DFT results

| formula | symmetry | method | result |
|---|---|---|---|
| Ir2TiMg2 | Cmmm, no. 65 | DFT (r2SCAN) | states at the Fermi level per eV per atom of its element (Ti 3d) 0.38; states at the Fermi level per eV per atom of its element (Ir 5d) 0.23 |
| TcHg2F5 | C2/m, no. 12 | r²SCAN+rVV10 | states at the Fermi level per eV per atom of its element (Hg 5d) 0.010; states at the Fermi level per eV per atom of its element (Tc 4d) 0.25; states at the Fermi level per eV per atom of its element (F 2p) 0.017 |
| In3ZnCu8 | R3m, no. 160 | DFT (r2SCAN) | states at the Fermi level per eV per atom of its element (Cu 3d) 0.11; states at the Fermi level per eV per atom of its element (Zn 3d) 0.008; states at the Fermi level per eV per atom of its element (In 5s) 0.069; states at the Fermi level per eV per atom of its element (In 5p) 0.50 |
| AlMg3 | Imm2, no. 44 | DFT (r2SCAN) | states at the Fermi level per eV per atom of its element (Al 3p) 0.47 |
| PuPa2Ba3As6 | C2/m, no. 12 | r²SCAN+rVV10 | states at the Fermi level per eV per atom of its element (As 4p) 0.026 |
| OsMo2B2 | Pnnm, no. 58 | DFT (r2SCAN) | states at the Fermi level per eV per atom of its element (Mo 4d) 0.87; states at the Fermi level per eV per atom of its element (Os 5d) 0.77; states at the Fermi level per eV per atom of its element (B 2p) 0.10 |
| Rh3Y4 | R-3m, no. 166 | DFT (r2SCAN) | states at the Fermi level per eV per atom of its element (Y 4d) 0.50; states at the Fermi level per eV per atom of its element (Rh 4d) 0.14 |
| Ga3FeY2 | P63/mmc, no. 194 | DFT (r2SCAN) | states at the Fermi level per eV per atom of its element (Y 4d) 0.67; states at the Fermi level per eV per atom of its element (Fe 3d) 0.89; states at the Fermi level per eV per atom of its element (Ga 4s) 0.038; states at the Fermi level per eV per atom of its element (Ga 4p) 0.20 |
| Au2Tb5Sb | I4/mcm, no. 140 | DFT (r2SCAN) | states at the Fermi level per eV per atom of its element (Tb 5d) 0.90; states at the Fermi level per eV per atom of its element (Au 5d) 0.080; states at the Fermi level per eV per atom of its element (Sb 5s) 0.019; states at the Fermi level per eV per atom of its element (Sb 5p) 0.16 |
| Al9Pd2Ca3 | Immm, no. 71 | DFT (r2SCAN) | states at the Fermi level per eV per atom of its element (Ca 3d) 0.34; states at the Fermi level per eV per atom of its element (Pd 4d) 0.17; states at the Fermi level per eV per atom of its element (Al 3p) 0.29 |
| Pd3YAs2 | C2/m, no. 12 | DFT (r2SCAN) | states at the Fermi level per eV per atom of its element (Y 4d) 0.46; states at the Fermi level per eV per atom of its element (Pd 4d) 0.34; states at the Fermi level per eV per atom of its element (As 4s) 0.032; states at the Fermi level per eV per atom of its element (As 4p) 0.41 |
| InZnMg6Ba2 | R-3m, no. 166 | DFT (r2SCAN) | states at the Fermi level per eV per atom of its element (Ba 5d) 0.80; states at the Fermi level per eV per atom of its element (Zn 3d) 0.004; states at the Fermi level per eV per atom of its element (In 5s) 0.016; states at the Fermi level per eV per atom of its element (In 5p) 0.37 |
| V4Cu3CaO12 | R-3, no. 148 | r²SCAN+U | states at the Fermi level per eV per atom of its element (Ca 3d) 0.005; states at the Fermi level per eV per atom of its element (Cu 3d) 0.028; states at the Fermi level per eV per atom of its element (V 3d) 0.18; states at the Fermi level per eV per atom of its element (O 2p) 0.024 |
| Ti6Ge2As | P-62m, no. 189 | DFT (r2SCAN) | states at the Fermi level per eV per atom of its element (Ti 3d) 0.48; states at the Fermi level per eV per atom of its element (Ge 4s) 0.002; states at the Fermi level per eV per atom of its element (Ge 4p) 0.089; states at the Fermi level per eV per atom of its element (As 4s) 0.006; states at the Fermi level per eV per atom of its element (As 4p) 0.022 |
| Ga12Ni6Ba | R-3m, no. 166 | DFT (r2SCAN) | states at the Fermi level per eV per atom of its element (Ba 5d) 0.25; states at the Fermi level per eV per atom of its element (Ni 3d) 0.39; states at the Fermi level per eV per atom of its element (Ga 4s) 0.068; states at the Fermi level per eV per atom of its element (Ga 4p) 0.20 |
| Rh7Cr | Fm-3m, no. 225 | DFT (r2SCAN) | states at the Fermi level per eV per atom of its element (Cr 3d) 0.80; states at the Fermi level per eV per atom of its element (Rh 4d) 0.97 |
| ZrScMn2S6 | R3, no. 146 | DFT (r2SCAN) | states at the Fermi level per eV per atom of its element (Mn 3d) 0.32; states at the Fermi level per eV per atom of its element (Sc 3d) 0.091; states at the Fermi level per eV per atom of its element (Zr 4d) 0.15; states at the Fermi level per eV per atom of its element (S 3p) 0.21 |
| Cu5AuAl2 | Pbam | DFT (r2SCAN) | states at the Fermi level per eV per atom of its element (Cu 3d) 0.096; states at the Fermi level per eV per atom of its element (Au 5d) 0.093; states at the Fermi level per eV per atom of its element (Al 3p) 0.49 |
| Ca3Sr4 | Immm, no. 71 | DFT (r2SCAN) | states at the Fermi level per eV per atom of its element (Sr 4d) 0.40; states at the Fermi level per eV per atom of its element (Ca 3d) 0.21 |
| Ni5CaSi3 | Cmcm, no. 63 | DFT (r2SCAN) | states at the Fermi level per eV per atom of its element (Ca 3d) 0.28; states at the Fermi level per eV per atom of its element (Ni 3d) 0.44; states at the Fermi level per eV per atom of its element (Si 3p) 0.33 |
| NbP | P-6m2 | DFT (r2SCAN) | states at the Fermi level per eV per atom of its element (Nb 4d) 0.34; states at the Fermi level per eV per atom of its element (P 3p) 0.027 |
| ReCoSr2O6 | R-3, no. 148 | r²SCAN+U | states at the Fermi level per eV per atom of its element (Sr 4d) 0.027; states at the Fermi level per eV per atom of its element (Co 3d) 0.036; states at the Fermi level per eV per atom of its element (Re 5d) 0.58; states at the Fermi level per eV per atom of its element (O 2p) 0.060 |
| Au2PrSi2 | I4/mmm, no. 139 | DFT (r2SCAN) | states at the Fermi level per eV per atom of its element (Pr 5d) 0.39; states at the Fermi level per eV per atom of its element (Au 5d) 0.078; states at the Fermi level per eV per atom of its element (Si 3p) 0.22 |
| MnTi4N2 | Cmcm, no. 63 | DFT (r2SCAN) | states at the Fermi level per eV per atom of its element (Ti 3d) 0.41; states at the Fermi level per eV per atom of its element (Mn 3d) 0.51; states at the Fermi level per eV per atom of its element (N 2p) 0.049 |